Simulation summary

[optB88-vdW//r2SCAN+rVV10] amorphous SiO2 surface with an OH density of 4.1 nm⁻², reaction [C2H3O2]* + HfCl4 → Cl* + [C2H3O2]HfCl3 at a full inhibitor layer of acetic acid (bound by AcOH + OH* → C2H3O2* + H2O; 3.4 per nm²), lateral cell area: 1.45 nm² (remark: not checked against measurements; an unconfirmed saddle; one patch of a glass that a learned potential made; the slab has a lower form): transition-state energy (relative to the separated reactants) = -0.10 eV, activation barrier (from the adsorbed state) = 1.27 eV
[optB88-vdW//r2SCAN+rVV10] amorphous Al2O3 surface with an OH density of 7.2 nm⁻², reaction Mo(CO)6 → Mo(CO)5* + CO at a full inhibitor layer of butylamine (bound by BuNH2 + OH* → C4H10N* + H2O; 3.6 per nm²), less one molecule per cell,, lateral cell area: 1.11 nm² (remark: not checked against measurements; an unconfirmed saddle; one patch of a glass that a learned potential made; the slab has a lower form): transition-state energy (relative to the separated reactants) = 0.26 eV, activation barrier (from the adsorbed state) = 1.11 eV
[r2SCAN+rVV10] amorphous HfO2 surface with an OH density of 6.7 nm⁻², reaction O-H* + HfI4 → O-HfI3* + HI at a full inhibitor layer of aniline (bound by aniline + OH* → C6H6N* + H2O; 4.2 per nm²), lateral cell area: 1.19 nm² (remark: not checked against measurements; a higher saddle may lie on the way; one patch of a glass that a learned potential made): transition-state energy (relative to the separated reactants) = 2.15 eV, activation barrier (from the adsorbed state) = 2.74 eV, shift of the transition-state energy by the inhibitor (inhibited less uninhibited surface, each at its best site) = 4.29 eV
[r2SCAN+rVV10] bare Ru(0001) slab, reaction Ru(EtCp)2 → C14H17Ru* + H* (by C-H scission; Ru(EtCp)2 = bis(ethylcyclopentadienyl)ruthenium) at a full inhibitor layer of trimethoxy(propyl)silane (bound by Si(nPr)(OMe)3 → SiC6H15O3* + ½ H2; 1.9 per nm²), less one molecule per cell,, lateral cell area: 1.57 nm² (remark: not checked against measurements): transition-state energy (relative to the separated reactants) = -1.17 eV, activation barrier (from the adsorbed state) = 0.00 eV, shift of the transition-state energy by the inhibitor (inhibited less uninhibited surface, each at its best site) = 1.12 eV, reaction energy (from the separated reactants to the adsorbed products) = -1.94 eV
[optB88-vdW//r2SCAN+rVV10] bare W(110) slab, reaction Hf(NEtMe)4 → Hf(NEtMe)3* + NEtMe* (Hf(NEtMe)4 = tetrakis(ethylmethylamido)hafnium) at a full inhibitor layer of acetylacetone (enol) (bound by Hacac → C5H7O2* + ½ H2; 2.7 per nm²), lateral cell area: 1.48 nm² (remark: not checked against measurements; from a constrained structure, not a true saddle): transition-state energy (relative to the separated reactants) = 5.28 eV, activation barrier (from the adsorbed state) = 6.37 eV, shift of the transition-state energy by the inhibitor (inhibited less uninhibited surface, each at its best site) = 7.96 eV
[rev-vdW-DF2 on r2SCAN+rVV10 geometries] Si36N22C28H54 model of a-SiCN:H at 39 at% H, reaction Si-CH3 + NH3 → Si-NH2 + CH4 of one molecule with one Si-CH3 bond, lowest-lying among such bonds considered (remark: barely checked against measurements; the glass is a bond-switching model; probably about 0.2 eV too low, to judge by coupled cluster on molecules): transition-state energy (relative to the free gas and the empty glass) = 1.47 eV
[rev-vdW-DF2 on r2SCAN+rVV10 geometries] vitreous La2Si2O7, reaction La-O + H2O → La-OH + H-O of one molecule with one La-O bond, typical-bond average, N = 3 (remark: barely checked against measurements; a learned potential made the glass; probably about 0.2 eV too low, to judge by coupled cluster on molecules; the search is unsure in glasses with a metal; many such bonds gave no path; at some sites the attacked bond doesn't fully break; at some sites a higher saddle may lie on the way): transition-state energy (relative to the free gas and the empty glass) = 0.42 eV
[r2SCAN+rVV10] bare Pt(111) slab, reaction Ru(tmm)(CO)3 → C7H5O3Ru* + H* (by C-H scission; Ru(tmm)(CO)3 = tricarbonyl(trimethylenemethane)ruthenium) at a full inhibitor layer of ethanol (bound by EtOH → C2H5O* + ½ H2; 4.2 per nm²), lateral cell area: 1.67 nm² (remark: not checked against measurements; the reference layer relaxed to a lower form): transition-state energy (relative to the separated reactants) = 1.31 eV, activation barrier (from the adsorbed state) = 1.83 eV, shift of the transition-state energy by the inhibitor (inhibited less uninhibited surface, each at its best site) = 4.34 eV, reaction energy (from the separated reactants to the adsorbed products) = 0.73 eV
[r2SCAN+rVV10] clean TiN (100) facet, reaction [C5H8O2]H* + RuO4 → [C5H8O2]ORuO2(OH)* at a full inhibitor layer of pivalic acid (bound by tBuCOOH → C5H9O2* + ½ H2; 3.9 per nm²), lateral cell area: 1.78 nm² (remark: not checked against measurements; an unconfirmed saddle; the reference layer relaxed to a lower form): transition-state energy (relative to the separated reactants) = 0.43 eV
[r2SCAN on r2SCAN+rVV10 geometries] organosilicate glass (SiCOH) with CH3/Si = 1 (Si22C22O33H66 model), reaction Si-O + H2O → Si-OH + H-O of one molecule with one Si-O bond, attack on Si bonded to 3 O and 1 C, cleaving one typical 1.63 Å bond to O that bridges 2 Si at 130° (remark: barely checked against measurements; the glass is a bond-switching model; probably about 0.2 eV too low, to judge by coupled cluster on molecules): transition-state energy (relative to the free gas and the empty glass) = 1.38 eV, activation barrier (from the molecule's lowest state beside the bond) = 1.67 eV
[optB88-vdW//r2SCAN+rVV10] amorphous Si3N4 with 4.3 NH2 and 4.3 NH per nm², reaction N-H* + Hf(NMe2)4 → N-Hf(NMe2)3* + HNMe2 (Hf(NMe2)4 = tetrakis(dimethylamido)hafnium) at a full inhibitor layer of benzotriazole (bound by benzotriazole + NH2* → C6H4N3* + NH3; 3.4 per nm²), less one molecule per cell,, 1.16 nm² cell (remark: not checked against measurements; its edge-sharing tetrahedra may be unusually reactive; one patch of a glass that a learned potential made; the slab has a lower form): transition-state energy (relative to the separated reactants) = 0.32 eV, activation barrier (from the adsorbed state) = 1.70 eV, shift of the transition-state energy by the inhibitor (inhibited less uninhibited surface, each at its best site) = 1.26 eV, reaction energy (from the separated reactants to the adsorbed products) = 0.15 eV, reaction energy (from the separated reactants to the separated products) = -0.21 eV
[rev-vdW-DF2//r2SCAN+rVV10] model of the native oxide film on cobalt, wurtzite CoO(0001) with bridging OH at a surface density of 5.7 nm⁻², reaction O-H* + MoO2Cl2 → O-MoO2Cl* + HCl, lateral cell area: 1.40 nm² (remark: r2SCAN+rVV10 missed its lab check on barriers; a lower path may exist; a structure isn't fully relaxed; other bonds change too; this method nearly closes the oxide's gap): transition-state energy (relative to the separated reactants) = -1.26 eV
[r2SCAN+rVV10] hydroxylated monoclinic ZrO2(-111) facet bearing 4.5 bridging OH groups per square nanometer, reaction O-H* + MoO2Cl2 → O-MoO2Cl* + HCl at a full inhibitor layer of aniline (bound by aniline + OH* → C6H6N* + H2O; 2.3 per nm²), lateral cell area: 1.33 nm² (remark: not checked against measurements; from a constrained structure, not a true saddle; the products lie above the transition state): transition-state energy (relative to the separated reactants) = -0.55 eV, shift of the transition-state energy by the inhibitor (inhibited less uninhibited surface, each at its best site) = 1.62 eV
[r2SCAN+rVV10] amorphous TiO2 surface with an OH density of 4.1 nm⁻², reaction O-[C5H13O2Si]* + MoCl5 → O-MoCl4* + [C5H13O2Si]Cl* at a full inhibitor layer of trimethoxy(propyl)silane (bound by Si(nPr)(OMe)3 + H* → SiC5H13O2* + CH4O; 2.0 per nm²), less one molecule per cell,, lateral cell area: 1.46 nm² (remark: not checked against measurements; from a constrained structure, not a true saddle; one patch of a glass that a learned potential made; the true top may be higher): transition-state energy (relative to the separated reactants) = -0.20 eV, activation barrier (from the adsorbed state) = 1.25 eV
[rev-vdW-DF2//r2SCAN+rVV10] bare Mo(110) slab, reaction Ru(EtCp)2 → C14H17Ru* + H* (by C-H scission; Ru(EtCp)2 = bis(ethylcyclopentadienyl)ruthenium) at a full inhibitor layer of bis(dimethylamino)dimethylsilane (bound by SiMe2(NMe2)2 → SiC6H17N2* + ½ H2; 2.0 per nm²), less one molecule per cell,, lateral cell area: 1.54 nm² (remark: not checked against measurements; an unconfirmed saddle; the inhibitors move aside, over an unknown barrier): transition-state energy (relative to the separated reactants) = -1.97 eV, shift of the transition-state energy by the inhibitor (inhibited less uninhibited surface, each at its best site) = 0.73 eV
[rev-vdW-DF2//r2SCAN+rVV10] amorphous Ta2O5 with 4.7 OH per nm², reaction MoCl5 → MoCl4* + Cl* at a full inhibitor layer of (dimethylamino)trimethylsilane (bound by SiMe3(NMe2) + H* → SiC3H9* + C2H7N; 3.9 per nm²), 1.27 nm² cell (remark: not checked against measurements; from a constrained structure, not a true saddle; includes a rearrangement of the surface; one patch of a glass that a learned potential made; the slab has a lower form): transition-state energy (relative to the separated reactants) = 2.86 eV, activation barrier (from the adsorbed state) = 3.35 eV
[rev-vdW-DF2//r2SCAN+rVV10] bare Cu(111) slab, reaction [C5H7O2]* + Hf(NEtMe)4 → NEtMe* + [C5H7O2]Hf(NEtMe)3* (Hf(NEtMe)4 = tetrakis(ethylmethylamido)hafnium) at a full inhibitor layer of acetylacetone (enol) (bound by Hacac → C5H7O2* + ½ H2; 2.7 per nm²), lateral cell area: 1.48 nm² (remark: not checked against measurements; from a constrained structure, not a true saddle): transition-state energy (relative to the separated reactants) = 0.07 eV, activation barrier (from the adsorbed state) = 0.98 eV
[rev-vdW-DF2 on r2SCAN+rVV10 geometries] Si27C18O45H54 model of organosilicate glass (SiCOH) with a methyl-to-silicon ratio of 2:3, reaction Si-O + NH3 → Si-NH2 + H-O of one molecule with one Si-O bond, attack on Si bonded to 3 O and 1 C, cleaving one typical 1.63 Å bond to O that bridges 2 Si at 148° (remark: barely checked against measurements; the glass is a bond-switching model; probably about 0.2 eV too low, to judge by coupled cluster on molecules): transition-state energy (relative to the free gas and the empty glass) = 1.74 eV, activation barrier (from the molecule's lowest state beside the bond) = 1.83 eV
[r2SCAN+rVV10] P2O5-SiO2 glass with an atomic ratio Si:P of 8:1 (model composition Si32P4O74), reaction Si-O + H2O → Si-OH + H-O of one molecule with one Si-O bond, attack at the Si of one SiO4 unit, 1.6 Å bond taken as typical, leaving O shared by 2 Si with a bridging angle of 161° (remark: barely checked against measurements; the glass is a bond-switching model; probably about 0.2 eV too low, to judge by coupled cluster on molecules): transition-state energy (relative to the free gas and the empty glass) = 1.37 eV, activation barrier (from the molecule's lowest state beside the bond) = 1.79 eV